Simulation summary

PBEsol run on ordered Mg0.5Zn0.5O (Pmc2_1, #26), -1% uniaxial strain along [100] finished: first-shell O bond distance (max.) = 1.982 angstrom, average transverse strain = 0.367 %
PBEsol run on Pb2ZrTiO6 (Pmm2), -0.5% biaxial strain in the (100) plane finished: first-shell O bond distance (max.) = 2.091 angstrom, perpendicular strain ε_⊥ along the (100) normal = 0.377 %
PBE run on orthorhombic lanthanum tantalate, -1.5% biaxial strain in the (001) plane finished: first-shell O bond distance (max.) = 2.134 angstrom, perpendicular strain ε_⊥ along the (001) normal = 1.482 %
PBEsol run on SnSi2O6 (C2/c, #15), +0.5% biaxial strain in the (100) plane finished: first-shell O bond distance (max.) = 1.682 angstrom, perpendicular strain ε_⊥ along the (100) normal = -0.329 %
PBE run on monoclinic hafnium oxide (P2_1/c, #14), -2% uniaxial strain along [010] finished: first-shell O bond distance (max.) = 2.285 angstrom, average transverse strain = 0.766 %
PBE run on SnGe2SiO8 (Cmm2), -2% biaxial strain in the (001) plane finished: first-shell O bond distance (max.) = 2.250 angstrom, perpendicular strain ε_⊥ along the (001) normal = 1.350 %
r2SCAN run on LaHfNO2 (Pmma), at 6 GPa finished: first-shell O bond distance (max.) = 2.121 angstrom, volume strain ε_V = -2.966 %
r2SCAN run on scandium tantalum niobium oxide Sc2TaNbO8 (P2, #3), -2.25% uniaxial strain along [001] finished: first-shell O bond distance (max.) = 2.211 angstrom, average transverse strain = 0.701 %